PBE0-D3(BJ)//ωB97X-D3(BJ) gives gaseous Nb(NtBu)H⁻ (quartet, anion of: (tert-butylimido)hydridoniobium) (remark: the doublet is spin-contaminated, so the true gap may differ much; a ground state's spin is unsure) a ΔE$_{el}$(quartet → doublet) of 0.10 eV.

PBE0-D3(BJ)//ωB97X-D3(BJ) predicts that the gas-phase oxidative addition Ni(PF3)3 + HCl → NiHCl(PF3)3 (remark: the same calculation in ωB97M-V missed its lab check on transition metals' reaction enthalpies; the path may end in a higher isomer of the product) has a 298 K reaction enthalpy of -34.0 kJ mol⁻¹.

r2SCAN ΔSCF on r2SCAN+rVV10 geometries gives a C atom (bonded to 3 H and Al, and to Mo of the surface; one of 3 alike) of intact adsorbed AlMe3 on pristine Mo(110) (coverage = 0.89/nm2) (remark: its lab check passed, but had no case like this; at best metastable, as a reacted form is lower) an E$_{B}$(C 1s) (E$_{F}$ = 0, calibrated to one experimental line) of 283.46 eV.

DLPNO-CCSD(T)/CBS//B3LYP-D4 plus ωB97M-V/SMD solvation gives the aqueous cleavage of the Si-Cl bond of SiCl3-Cl by water (helped by HF) (3 further explicit waters, etchant at 1 mol/L, an alternative to the lowest path found, associative path) (remark: this method missed its lab check) a free energy of activation ΔG$_{act}$ (25 °C, max. rise from reactants or any prior minimum) of 63.9 kJ mol⁻¹.

CCSD(T)//ωB97X-D3(BJ) gives dissociative attachment of a free electron to an isolated ScBr molecule producing Sc and Br⁻ (remark: not checked against measurements; a ground state's spin is unsure) a thermochemical reaction threshold ΔE(0 K) of 0.43 eV.

r²SCAN gives interstitial H at the coherent twin boundary on (111) in Cu (Fm$\bar{3}$m) (remark: not checked against measurements) an E$_{seg}$ at the most favorable fault site, negative for attraction to the fault of -0.026 eV.

rev-vdW-DF2 predicts that a layer of I adatoms on the Si-terminated TiSi(210) surface (b < c < a setting) (surface cell area 0.97 nm²) (remark: not checked against measurements) has an average formation energy per adsorbate at a coverage of 8.2 nm⁻², relative to gas-phase I2 of -1.20 eV.

ωB97M(2)//PBE0-D3(BJ) gives the gas-phase reaction GaMe2(OEt) → GaMe2(OH) + C2H4 (remark: not checked against measurements) an enthalpy of activation at 298 K (one step) of 262.9 kJ mol⁻¹.

HSE06 on r2SCAN geometries predicts that an O atom (of a hydroxyl; neighbours Zn at 1.92 Å (which has 4 O), Zn at 1.99 Å (5 O); H at 0.964 Å; 0.96 Å from the defect) at interstitial H (charge +1; as a hydroxyl; nearest metals Zn at 2.4 Å, Zn at 2.5 Å, Zn at 2.7 Å, Ga at 3.1 Å and Ga at 3.1 Å) in amorphous mixed oxide of indium, gallium and zinc in the atomic proportions 1:2:1 (remark: such values missed their lab check; a learned potential made the glass; the sign means little, as η is near 1) has a ¹⁷O NMR quadrupolar coupling parameter C_Q of 7.60 MHz and an asymmetry parameter η of the electric field gradient tensor of 0.84.

r2SCAN+rVV10 gives the reaction [C2H3O2]* + Hf(NO3)4 → NO3* + [C2H3O2]Hf(NO3)3* at a full inhibitor layer of acetic acid (bound by AcOH → C2H3O2* + ½ H2; 7.6 per nm²) on bare Ru(0001) surface (1.57 nm² supercell) (remark: not checked against measurements; an inhibitor lifts off the surface, over an unknown barrier; an unconfirmed saddle; the adsorbed precursor is ionized, so this holds only at about one per cell) a barrier height measured from the adsorbed state of 0.69 eV.

GGA-PBEsol gives wurtzite GaN with Gd on 8.33% of the cation sites ((0001) film at -2% biaxial strain, one quasi-random Ga44Gd4N48 cell) (remark: not checked against measurements) an ε$_{11}$^S (static, ⊥ c) of 10.34 and a low-frequency dielectric constant for E ∥ c, clamped cell of 11.83.

r²SCAN gives V_O near the a-SiO$_{2}$/a-InGaZnO$_{4}$ interface, model 2 (0.5 Å from interface 2 in a-InGaZnO$_{4}$, coordinated by 2 In and 1 Si) (remark: one site in one model; one charge is only metastable; the glass itself may hold the carrier; the defect moves or rebonds away from this site; not converged with the cell's size; a lower structure may be missing; the same calculation in HSE06 missed its lab check) a (+2/0) charge transition level above the a-InGaZnO$_{4}$ VBM of 2.31 eV.

HSE06 + transition-state theory with a kT/h prefactor predicts that O-vacancy defect near the interface of an amorphous HfO$_{2}$ film on amorphous InGa$_{3}$Zn$_{2}$O$_{8}$ (1.0 Å into the amorphous HfO2 from interface 1, total charge +1, reaction: H in the O vacancy → the vacancy + H on a nearby anion) (remark: one path at one site in one model; the products have a lower arrangement; not checked against measurements) has a log10 k$_{r}$ (s⁻¹, ZPE-corrected, T = 125 °C) of 7.1 and a log10 k$_{r}$ (s⁻¹, ZPE-corrected, T = 400 °C) of 9.7.

unimolecular rate theory on PBE0-D3(BJ) predicts that gaseous SiBr2(CH3)2 (10 Pa diluted in 100 Pa N$_{2}$) (remark: the same calculation in ωB97M-V missed its lab check on main-group rates; faster routes may be missing) has a lg(k/s⁻¹) at 100 °C, total for one-step unimolecular decomposition of -28.2, a lg(k/s⁻¹) at 200 °C, total for one-step unimolecular decomposition of -19.2, a lg(k/s⁻¹) at 300 °C, total for one-step unimolecular decomposition of -13.4, a lg(k/s⁻¹) at 400 °C, total for one-step unimolecular decomposition of -9.2 and a temperature at which the total single-step unimolecular decomposition rate constant reaches 0.01 s⁻¹ of 650 °C.

RPBE ΔSCF on r2SCAN+rVV10 geometries gives a surface Al atom (bonded to 6 Ru and 3 Al, and to N of the adsorbate; level with the adsorbate-free surface's top heavy atom) beside adsorbed atomic N on clean (110)-oriented RuAl surface (coverage = 1.00/nm2) (remark: its lab check passed, but had no case like this; its calibration, in a metal, may not carry over) an E$_{B}$(Al 2p3/2) (E$_{F}$ = 0, calibrated to one experimental line) of 72.27 eV.

ωB97M(2)//PBE0-D3(BJ) gives the gas-phase reaction Si(NHMe)(OMe)3 → SiH(OMe)3 + HN=CH2 (remark: not checked against measurements) an enthalpy of activation at 298 K (one step) of 331.0 kJ mol⁻¹.